First-principles data

rutile-structured TiO2 with Ti-site co-substitution of 1 Gd and 1 Ta per 16-f.u. supercell, lowest-energy config. found, stress = 0, SG Cm; r2SCAN+rVV10 (remark: not checked against measurements; the rutile cell can't hold a distortion that may lower it); mean bond distance around Ti 1.955 Å; shortest Ti–ligand distance 1.838 Å; CN_eff(Ti) 5.8; largest deviation of Ti from its ideal lattice site 0.14 Å; mean bond distance around Gd 2.215 Å; shortest Gd–ligand distance 2.170 Å
α-PbO2 phase of TiO2 with 1 Er substituting for Ti and 1 F for O per 16-formula-unit cell, relaxed to zero stress, lowest-energy configuration sampled, SG P1; r2SCAN+rVV10 (remark: not checked against measurements; the α-PbO2-type cell's phonons weren't tested); mean bond distance around Ti 1.939 Å; CN_eff(Ti) 5.5; mean bond distance around Er 2.162 Å; CN_eff(Er) 5.8
anatase-type TiO2 with 4 substitutional V and 1 vacancy, all on the Ti sublattice, per 12-formula-unit cell, relaxed to zero stress, lowest-energy configuration sampled, SG P1; r2SCAN+rVV10 (remark: not checked against measurements); mean bond distance around Ti 1.941 Å; CN_eff(Ti) 5.9; mean bond distance around V 1.762 Å; CN_eff(V) 4